First-principles data

Formula; Method; Remark; Thermochemical threshold energy at 0 K [eV]
dissociative electron attachment to gas-phase TeO2(OH)2 yielding TeO(OH)2⁻ + O; B2GP-PLYP-D3(BJ)//ωB97X-D3(BJ); not checked against measurements; 0.89
dissociative electron attachment to gas-phase GeH3(vinyl) yielding GeH3⁻ and neutral C2H3; CCSD(T)//ωB97X-D3(BJ); not checked against measurements; 2.05
the gas-phase dissociative ionization e⁻ + RuCpH → RuH⁺ + Cp + 2 e⁻; r2SCAN-D4//ωB97X-D3(BJ); "not checked against measurements; a ground state's spin is unsure"; 11.99
gas-phase dissociative ionization e⁻ + GeMe3(vinyl) → GeMe2(vinyl) + CH3⁺ + 2 e⁻; B2GP-PLYP-D3(BJ)//ωB97X-D3(BJ); not checked against measurements; 13.12